First-principles data

- TiN(100) (bare) versus OH-terminated a-Al2O3 at 7.2 per nm², initial uptake of tricarbonyl(cycloheptatriene)molybdenum with no inhibitor, precursor at 10 Pa: transition-state theory on r2SCAN+rVV10 (no better than guessing on published processes) (remark: this method missed its lab check on sticking probabilities; first steps on ideal surfaces, not a film's selectivity; one patch of a glass that a learned potential made; the slab has a lower form; this approach missed its lab check on selectivity; uptake on TiN(100) may be too high) orders of magnitude in uptake-rate ratio, TiN(100) over Al2O3, at 150 °C 9.6, orders of magnitude in uptake-rate ratio, TiN(100) over Al2O3, at 250 °C 8.9, orders of magnitude in uptake-rate ratio, TiN(100) over Al2O3, at 350 °C 8.4